Calculated properties

According to hybrid DFT (HSE06), a (110) slab of ZrNH [F4̄3m, #216] (7.0 Å slab) has an electron affinity (EA) of 2.30 eV. According to BLYP, a (111) slab of cubic PdRb₂I₆ (19.1 Å slab) has an electron affinity (EA) of 5.18 eV. According to rev-vdW-DF2, a sheet of Sb2SeTe2 [P-1] (2 layers) has an electron affinity (EA) of 4.73 eV. According to hybrid DFT (HSE06), a Se_P center in a sheet of AlLiP₂S₆ (on 1 of 8 sublattice sites) (remark: doubtful) has an electron affinity (EA) of 4.68 eV. According to hybrid DFT (HSE06), a (110) slab of Sr₂SiO₄ [P2₁/m, #11] (7.7 Å slab) has an electron affinity (EA) of 0.90 eV. According to DFT (LDA), a (110) slab of Cd₂OSe [I4̄2d, #122] (7.9 Å slab) has an electron affinity (EA) of 4.98 eV. At the hybrid DFT (HSE06) level, the (001) surface of TlO4Br [Pnma] (3.8 Å film) shows an electron affinity (EA) of 3.27 eV. At the hybrid DFT (HSE06) level, a (110) slab of La₃NTeSe [P2₁/m, #11] (3.8 Å slab) shows an electron affinity (EA) of 2.54 eV.